{"formula": "diamond cubic elemental silicon", "case": "B_Si–Pt_Si complex, charge 0, spin 1/2, about C3v symmetry, nucleus: Si with 4 Si at 2.35 to 2.40 Å, 3.64 Å from the atom with the most spin, mean of 3 alike", "xc": "PBEsol on HSE06 geometries", "spin density integrated over the atom's Voronoi cell [electrons]": 0.036}
{"formula": "β-Si3N4", "sg": "P63/m", "case": "interstitial Fe, charge +2, spin 2, about Ci symmetry, nucleus: Si with 4 N at 1.72 to 1.78 Å, 3.47 Å from the atom with the most spin, mean of 2 alike, the 2nd highest in isotropic coupling's size of 3 such", "xc": "DD-PBE0 on HSE06 geometries", "spin density integrated over the atom's Voronoi cell [electrons]": 0.002}